First-principles data

Crystal & Space group & Case & Functional & Result \\
\hline
Sn$_2$Cu$_2$Y & P4/nmm & +1% isotropic strain within the (001) plane & r2SCAN meta-GGA & strain energy 1.570 meV/atom; average in-plane stress (tensile positive) 1.246 GPa \\
Ga$_6$ZrMg & C2/m & C2/m configuration & DFT (PBEsol) & computed energy gap 0.00 eV \\
Pd$_2$GdSi$_2$ & I4/mmm & ε = -4.5% along [001], all other strain components zero & DFT (PBEsol) & net spin moment 1.41 μB per atom \\
Al$_2$GaMn & I4/mmm & - & MACE-MPA-0 (machine-learned potential) & average volume per atom 14.1 Å^3/atom \\